First-principles data

HfPtSe4 in P2/m
functional: LDA
remark: doubtful: it includes the strain energy of another functional's geometry
E_form: -0.8 eV atom⁻¹

TiRu3O8 in C2/m, -2% axial strain in the [001] direction
functional: r2SCAN+rVV10
density of electronic states g(E) within roughly 0.4 eV on either side of the Fermi level: 0.632 states/eV per atom

Ta3AlC in Pm-3m
functional: SevenNet-l3i5 (machine-learned potential)
E_form: -0.4 eV atom⁻¹

PtPdGeSi in Pmc2_1
functional: r²SCAN
average volume per atom: 16 Å³ per atom

K4PtPdF12 in R-3m
functional: GGA-PBE
theoretical density: 3.733 g cm⁻³
average nearest-neighbor distance: 2.185 Å
a: 5.996 Å
c-axis length: 29.39 Å
average K-site bond length (12 nearest neighbors): 3.003 Å

ordered ZnGa0.5Al1.5 in Pmmm, under an applied pressure of 3 GPa
functional: WC
density of electronic states g(E) within roughly 0.2 eV on either side of the Fermi level: 0.373 states/eV per atom

TbCo2Ni3 in Cmmm, ε_biax = -1% in the (100) plane
functional: PET-OMat-S (machine-learned potential)
strain energy: 2.051 meV atom⁻¹
average in-plane normal stress (+ tensile, − compressive): -2.465 GPa

Pd3Ni5Si8 in Cm
functional: LDA
E_form: -0.6 eV atom⁻¹

TaTiO4 in P21/c
functional: GGA-PBE
density of electronic states g(E) within roughly 0.4 eV on either side of the Fermi level: 0.489 states/eV per atom
degree of spin polarisation around E_F: 74.97 %
maximum local spin moment: 0.729 μ_B

Zr2VRu3Si3 in Amm2, ε_biax = -2.4% in the (001) plane
functional: MACE-MPA-0 (machine-learned potential)
average volume per atom: 15 Å³ per atom

CdNiO2 in R-3m
functional: CHGNet 0.3.0 (machine-learned potential)
average volume per atom: 11 Å³ per atom

SnGe4S2Se3 in R3m
functional: LDA
a: 3.882 Å
c-axis length: 48.71 Å
theoretical density: 5.565 g cm⁻³
average nearest-neighbor distance: 2.655 Å
shortest center-to-vertex distance in the Sn coordination polyhedron: 2.715 Å
distance from tin to the furthest atom in its first coordination sphere: 2.715 Å

MgLa2WO6 in R-3, ε_biax = +2.4% in the (11-20) plane
functional: PET-OMat-S (machine-learned potential)
average volume per atom: 13 Å³ per atom

MnCoPd3Ni3 in P-4m2, +1.5% biaxial strain in the (100) plane
functional: GGA-PBEsol
calculated energy band gap: 0.0 eV

HfSSe in P3m1
functional: LDA
calculated energy band gap: 0.4 eV

cubic perovskite calcium hafnate
functional: RPBE
average volume per atom: 14 Å³ per atom